| Formula | Case | Method | Remark | Theoretical average energy of the dopant-induced band in the gap above Ev [eV] | Theoretical lower edge of the in-gap impurity band relative to the VBM [eV] | Theoretical upper edge of the in-gap impurity band relative to the VBM [eV] | Occupancy of the in-gap impurity band [%] | B site-projected character of the impurity band (IB) within the bandgap [%] | Fraction of the in-gap impurity band localized on the nearest neighbors of B [%] |
|---|---|---|---|---|---|---|---|---|---|
| InGaZnO4 (R3m) with B on 11.1% of the Ga sites (1.4×10²¹ cm⁻³) | crystal with Ga and Zn in separate layers, periodic array of neutral dopants, at the undoped r2SCAN lattice, site symmetry m, no spin-orbit coupling | DFT-r2SCAN | not checked against measurements; another form is close in energy, and other methods may prefer it; the valence band edge is ill-defined | 0.20 | 0.11 | 0.30 | 100 | 0.0 | 30 |